Computed values

Compound, Space group, Case, Method, Calculated energy band gap [eV], measured
orthorhombic Sb₂Se₃, Pnma, -, r²SCAN+D3(BJ), 1.12, band gap 1.2 eV (orthorhombic)
CuAu-ordered Ga₀.₅Al₀.₅As, P-4m2, -, DD-PBE0, 1.57, -
Ga₂S₂Se, Cc, -1% (001) biaxial strain, HSE06, 2.79, -
gallium tantalum niobium oxide (Ga₂TaNbO₈), Cm, -, LMBJ, 4.56, -
Ge3Si2C3, Fmm2, -, HSE06, 0.92, -
Ti₃MoAl₂ intermetallic, P-3m1, -, PBEsol, 0.00, -
HgZn₂SeTe₂, P3m1, -, PBEsol+U, 0.00, -
MoNi2Al, P4/mmm, +1.5% shear strain between [110] and [001], PBEsol, 0.00, -